Computed values

Crystal, Space group, System, experimental value, Functional, Remark, Result
CsHTe, P2₁/m, at 0.5 GPa, -, GGA-PBEsol, -, longest distance from H to its first shell of neighbours 1.686 Å; change in volume -10.14 %
Rb₂GeBr₃Cl₂I, P1, Cm order with 40% unlike pairs, -, r²SCAN, -, median energy of the optical transitions 7.864 eV
Li₂RaTiSe₄, I4̄2m, -, -, sX-LDA, -, calculated smallest direct gap 2.487 eV; hole mass (harmonic mean over directions) 0.700 m_e
CdSnO₃, R3̄c, "+2% biaxial strain in the (0001) plane, other dimensions held", -, HSE, -, onset of strong absorption (10 per μm) 3.515 eV; reflectance at 589 nm 13.02 %; refractive index at 589 nm 2.129; extinction coefficient at 589 nm 0.001; refractive index at 193 nm 2.247; extinction coefficient at 193 nm 0.548
MoMn₂B₄, Immm, -, -, SCAN+rVV10, doubtful: it includes the strain energy of another functional's geometry, formation energy -0.44 eV per atom
Au₅Al₃, Cmmm, -, -, PET-OMat-S (machine-learned potential), doubtful: it relaxed to a cell whose proportions differ from the given one's by over 8%, shear modulus (Hill average) 8.01 GPa; Young's modulus (Hill average) 23.49 GPa; Poisson's ratio (Hill average) 0.467; longitudinal speed of sound in a polycrystal 3.132 km/s; transverse speed of sound in a polycrystal 0.782 km/s; elastic Debye temperature 103.6 K
LiAgIn₂Se₄, I4̄, -, -, HSE, -, mean electron effective mass 0.17 electron masses
Sc₂MoS, R3̄m, -, -, r²SCAN, -, density 4.842 g/cm³; mean distance to the nearest neighbour 2.664 Å; lattice constant a 3.337 Å; lattice constant c 23.24 Å; mean distance from the Mo site to its 6 nearest neighbours 2.880 Å
PbCdZn₂Se₄, P3m1, -, -, SCAN, -, calculated smallest direct gap 1.654 eV
In₅Ga₃P₄As₄, Cm, +1% biaxial strain in the (010) plane, -, B3LYP, -, calculated smallest direct gap 1.127 eV
Fe₄NiGa₂, R3̄m, -0.75% biaxial strain in the (0001) plane, -, GGA-PBEsol, doubtful, energy relative to the unstrained cell 1.902 meV/atom
BaIrAlO6, P-31m, -, -, r²SCAN, doubtful, density of states within about 0.4 eV of the Fermi level 0.710 states/eV per atom; spin polarisation near the Fermi level -2.63 %; energy relative to the P312 order 204.6 meV/atom
CaSn2S3, P-3m1, at 4.5 GPa, -, HSE, -, lattice constant a 4.000 Å; lattice constant c 9.900 Å; density 4.522 g/cm³; mean distance to the nearest neighbour 2.822 Å; shortest distance from Ca to its first shell of neighbours 2.799 Å; longest distance from Ca to its first shell of neighbours 2.799 Å
SrNbS₃, Pm3̄m, -, -, TM, -, volume 22.3 Å³ per atom
C2N4O4S3, C2/c, at 1.5 GPa, -, DFT-LDA, -, mean electron effective mass 2.04 electron masses
In4MnPd5, P4/mmm, on the lattice of Mg4MnPd5, -, r²SCAN, -, spin polarisation near the Fermi level -11.39 %
RbInBiH, R3m, -, -, r²SCAN, -, formation energy -0.33 eV per atom
Cd₂HgSeTe₂, Imm2, -, -, vdW-DF-cx, -, volume 26.1 Å³ per atom
Hg4MgSe4Te, Imm2, -, -, HSEsol, -, calculated smallest direct gap 0.233 eV
MnAlGe, Pmmn, spins parallel, "MnAlGe (Cu2Sb type, P4/nmm): saturation moment per atom = 0.567 μB (spontaneous moment)", DFT-LDA, -, net magnetic moment 0.53 μB per atom
Cd₄Sn₃Se₂Te₅, R3m, -, -, r²SCAN, doubtful: it includes the strain energy of another functional's geometry, formation energy -0.38 eV per atom
IrCo2, P-3m1, -, -, GGA-PBEsol, -, density of states within about 0.4 eV of the Fermi level 1.222 states/eV per atom; largest spin moment on one atom 1.616 μB
Ge₄SSe₂Te, Pm, -, -, HSE, -, calculated smallest direct gap 1.173 eV
C₂₂H₂₄S₂, P1̄, -, -, HSEsol, -, mean electron effective mass 4.01 electron masses